DFT results

Q: What does PBEsol give for a sheet of Pb8Se5S3?
A: The mean electron effective mass is 0.13 electron masses.

Task: estimate the WC result for MgZnGeSiO6 in R3.
Answer: mean electron effective mass 0.32 electron masses

Task: estimate the LDA result for ScInSi2O7 in C2.
Answer: mean electron effective mass 0.55 electron masses

Q: What does RPBE give for Mg4Ti2SiGeO12 in R3?
A: The mean electron effective mass is 1.60 electron masses.

Task: estimate the PBE result for a two-dimensional crystal of ordered In0.75Ga0.25Se.
Answer: mean electron effective mass 0.17 electron masses

Q: What does r2SCAN give for Sc2InGaN4 in Pmm2 (remark: doubtful)?
A: The mean electron effective mass is 0.54 electron masses.

Task: estimate the rev-vdW-DF2 result for WS2 in P63/mmc.
Answer: mean electron effective mass 0.49 electron masses

Task: estimate the rev-vdW-DF2 result for a two-dimensional crystal of rhombohedral chromium(III) chloride in R-3 (2 layers) (remark: doubtful).
Answer: mean electron effective mass 5.43 electron masses

Q: What does LDA give for Al5GaN4P2 in P31m?
A: The mean electron effective mass is 0.22 electron masses.

Q: What does rev-vdW-DF2 give for a two-dimensional crystal of ordered Sn0.5Ge0.5Se in Pmc21 (1 layer)?
A: The mean electron effective mass is 0.24 electron masses.

Task: estimate the PBE+D3(BJ) result for InAlSSe in Pm (remark: doubtful).
Answer: mean electron effective mass 0.19 electron masses

Q: What does LDA give for SnPtS4 (tin platinum sulfide) in P2/m?
A: The mean electron effective mass is 0.46 electron masses.